orthorhombic Sc2Si3 (Fdd2), zirconium atom occupying a scandium lattice site, 1 of 12 replaced by r²SCAN => ΔE_sub -0.1 eV
tetragonal GeSi7 (P-4m2), antimony atom occupying a germanium lattice site, 1 of 4 replaced by HSE06 (remark: doubtful: it includes the strain energy of another functional's geometry) => ΔE_sub 1.1 eV
tetragonal Ga3Pt4HfCa2 (P-4m2), neutral hafnium on the platinum site (site 1 of 3), 30 atoms per supercell, pure elements as reference by PET-OMat-S (machine-learned potential) => energy of formation 1.4 eV
hexagonal AuAgBa2As2 (P-6m2) by LDA (remark: doubtful: it includes the strain energy of another functional's geometry) => formation energy from the elements -0.9 eV atom⁻¹
monoclinic Sn4Au2Ni (C2/m) by LDA (remark: doubtful: it includes the strain energy of another functional's geometry) => formation energy from the elements -0.2 eV atom⁻¹
hexagonal Ta3Ti2Ge3 (P63/mcm), neutral titanium monovacancy, 32 atoms per supercell, pure elements as reference by HSE06 (remark: doubtful: it includes the strain energy of another functional's geometry) => energy of formation 2.2 eV
trigonal Al3CuNi (P3m1) by MACE-MPA-0 (machine-learned potential) => formation energy from the elements -0.4 eV atom⁻¹
triclinic HgCd4SeTe4 (P1) by r²SCAN => mean atomic volume 34 Å3/atom
tetragonal Si11C (P-4m2), neutral carbon self-interstitial, simulation box of 48 atoms by r²SCAN+D3(BJ)-ATM => electronic density of states near the Fermi level (within about 0.4 eV) 0.098 states/eV per atom
YFeF6 (Fm-3m), (001) surface, 12.3 Å film by PBEsol+SOC (remark: doubtful: it includes the strain energy of another functional's geometry) => specific surface energy 0.6 J m⁻²
monoclinic ZnMgO2 (Pm) by r²SCAN => lattice constant a 5.153 angstrom, b-axis length 6.511 angstrom, c 5.637 angstrom
tetragonal In5CoHf (P4/mmm), neutral indium monovacancy (11-fold site), 28 atoms per supercell, pure elements as reference by r²SCAN => energy of formation 0.4 eV
hexagonal GaMg3(11-20) surface (P-6m2), slab thickness = 9.5 Å by r²SCAN => specific surface energy 0.8 J m⁻²
orthorhombic BiGa2SbO8(100) surface (Cmmm), slab thickness = 9.7 Å by SevenNet-0 (machine-learned potential) => specific surface energy 1.1 J m⁻²
trigonal AlInBP3 (P3m1) by rMS-RPBEl => electron effective mass 0.25 mₑ
tetragonal CrN(110) surface (I4/m), slab thickness = 15.9 Å by PBEsol => electronic density of states near the Fermi level (within about 0.2 eV) 0.894 states/eV per atom